Computed values

Within r²SCAN+rVV10 shifted to the HSE06 gap, Cs6HBr2Cl3 [C2/m] is found to have a threshold energy for direct absorption of 1 per micrometer of 4.50 eV, a calculated absorption edge offset above E_g of 0.30 eV, a threshold energy for direct absorption of 10 per micrometer of 4.97 eV, a direct absorption coefficient at 589 nm of 0.00 per μm and an ideal solar cell efficiency for a 0.5 μm thick absorber with direct absorption only of 0.0 %.

rhombohedral Rb2CeU3O12 [R-3m] was studied in r²SCAN shifted to the HSE06 gap, where its threshold energy for direct absorption of 1 per micrometer equals 3.87 eV, its calculated absorption edge offset above E_g equals 0.31 eV, its threshold energy for direct absorption of 10 per micrometer equals 4.03 eV, its direct absorption coefficient at 589 nm equals 0.00 per μm and its ideal solar cell efficiency for a 0.5 μm thick absorber with direct absorption only equals 0.1 %.

Within r²SCAN shifted to the HSE06 gap, K7SrLu2B15O30 [R32] is found to have a threshold energy for direct absorption of 1 per micrometer of 6.97 eV, a calculated absorption edge offset above E_g of 0.77 eV, a threshold energy for direct absorption of 10 per micrometer of 8.02 eV, a direct absorption coefficient at 589 nm of 0.00 per μm and an ideal solar cell efficiency for a 0.5 μm thick absorber with direct absorption only of 0.0 %.

tetragonal SrLa2Fe2O7 [I4mm] was studied in r²SCAN+U shifted to the HSE06 gap, where its threshold energy for direct absorption of 1 per micrometer equals 3.79 eV, its calculated absorption edge offset above E_g equals 0.14 eV, its threshold energy for direct absorption of 10 per micrometer equals 3.99 eV, its direct absorption coefficient at 589 nm equals 0.00 per μm and its ideal solar cell efficiency for a 0.5 μm thick absorber with direct absorption only equals 0.3 %.

Within r²SCAN+rVV10 shifted to the HSE06 gap, Rb3I2Br [Immm] is found to have a threshold energy for direct absorption of 1 per micrometer of 4.99 eV, a calculated absorption edge offset above E_g of 0.07 eV, a threshold energy for direct absorption of 10 per micrometer of 5.94 eV, a direct absorption coefficient at 589 nm of 0.00 per μm and an ideal solar cell efficiency for a 0.5 μm thick absorber with direct absorption only of 0.0 %.

perovskite KCuF3 [I4/mcm] was studied in r²SCAN shifted to the HSE06 gap, where its threshold energy for direct absorption of 1 per micrometer equals 4.47 eV, its calculated absorption edge offset above E_g equals 0.04 eV, its threshold energy for direct absorption of 10 per micrometer equals 4.47 eV, its direct absorption coefficient at 589 nm equals 0.00 per μm and its ideal solar cell efficiency for a 0.5 μm thick absorber with direct absorption only equals 0.0 %.

Within r²SCAN+rVV10 shifted to the HSE06 gap, RbKAu2S2 [Amm2] is found to have a threshold energy for direct absorption of 1 per micrometer of 3.45 eV, a calculated absorption edge offset above E_g of 0.54 eV, a threshold energy for direct absorption of 10 per micrometer of 3.74 eV, a direct absorption coefficient at 589 nm of 0.00 per μm and an ideal solar cell efficiency for a 0.5 μm thick absorber with direct absorption only of 1.8 %.

Within r²SCAN+rVV10 shifted to the HSE06 gap, PuOCl [R-3m] is found to have a threshold energy for direct absorption of 1 per micrometer of 3.04 eV, a calculated absorption edge offset above E_g of 0.05 eV, a threshold energy for direct absorption of 10 per micrometer of 3.04 eV, a direct absorption coefficient at 589 nm of 0.00 per μm and an ideal solar cell efficiency for a 0.5 μm thick absorber with direct absorption only of 4.1 %.

monoclinic Rb2Y2HfS6 [C2/m] was studied in r²SCAN+rVV10 shifted to the HSE06 gap, where its threshold energy for direct absorption of 1 per micrometer equals 3.70 eV, its calculated absorption edge offset above E_g equals 0.70 eV, its threshold energy for direct absorption of 10 per micrometer equals 3.89 eV, its direct absorption coefficient at 589 nm equals 0.00 per μm and its ideal solar cell efficiency for a 0.5 μm thick absorber with direct absorption only equals 0.5 %.

triclinic C16H16O4S [P-1] was studied in r²SCAN+rVV10 shifted to the HSE06 gap, where its threshold energy for direct absorption of 1 per micrometer equals 2.91 eV, its calculated absorption edge offset above E_g equals 0.06 eV, its threshold energy for direct absorption of 10 per micrometer equals 2.95 eV, its direct absorption coefficient at 589 nm equals 0.00 per μm and its ideal solar cell efficiency for a 0.5 μm thick absorber with direct absorption only equals 5.5 %.

tetragonal AuInSe2 [P42/m] was studied in r²SCAN+rVV10 shifted to the HSE06 gap, where its threshold energy for direct absorption of 1 per micrometer equals 3.38 eV, its calculated absorption edge offset above E_g equals 0.39 eV, its threshold energy for direct absorption of 10 per micrometer equals 3.67 eV, its direct absorption coefficient at 589 nm equals 0.00 per μm and its ideal solar cell efficiency for a 0.5 μm thick absorber with direct absorption only equals 1.5 %.

triclinic C22H28MgN2O10 [P-1] was studied in r²SCAN+rVV10 shifted to the HSE06 gap, where its threshold energy for direct absorption of 1 per micrometer equals 3.66 eV, its calculated absorption edge offset above E_g equals 0.07 eV, its threshold energy for direct absorption of 10 per micrometer equals 3.66 eV, its direct absorption coefficient at 589 nm equals 0.00 per μm and its ideal solar cell efficiency for a 0.5 μm thick absorber with direct absorption only equals 0.6 %.

MgGa2F6 [C2/c] was studied in r²SCAN shifted to the HSE06 gap, where its threshold energy for direct absorption of 1 per micrometer equals 5.50 eV, its calculated absorption edge offset above E_g equals 0.04 eV, its threshold energy for direct absorption of 10 per micrometer equals 5.98 eV, its direct absorption coefficient at 589 nm equals 0.00 per μm and its ideal solar cell efficiency for a 0.5 μm thick absorber with direct absorption only equals 0.0 %.

Within r²SCAN+rVV10 shifted to the HSE06 gap, tetragonal Cs2RbSeF [P4/mmm] is found to have a threshold energy for direct absorption of 1 per micrometer of 2.92 eV, a calculated absorption edge offset above E_g of 0.16 eV, a threshold energy for direct absorption of 10 per micrometer of 3.79 eV, a direct absorption coefficient at 589 nm of 0.00 per μm and an ideal solar cell efficiency for a 0.5 μm thick absorber with direct absorption only of 5.3 %.

Within r²SCAN shifted to the HSE06 gap, orthorhombic SrCuV2O7 [Pnma] is found to have a threshold energy for direct absorption of 1 per micrometer of 4.02 eV, a calculated absorption edge offset above E_g of 0.40 eV, a threshold energy for direct absorption of 10 per micrometer of 5.22 eV, a direct absorption coefficient at 589 nm of 0.00 per μm and an ideal solar cell efficiency for a 0.5 μm thick absorber with direct absorption only of 0.0 %.

triclinic K2PuCl6 [P-1] was studied in r²SCAN+rVV10 shifted to the HSE06 gap, where its threshold energy for direct absorption of 1 per micrometer equals 3.03 eV, its calculated absorption edge offset above E_g equals 0.11 eV, its threshold energy for direct absorption of 10 per micrometer equals 4.38 eV, its direct absorption coefficient at 589 nm equals 0.00 per μm and its ideal solar cell efficiency for a 0.5 μm thick absorber with direct absorption only equals 2.5 %.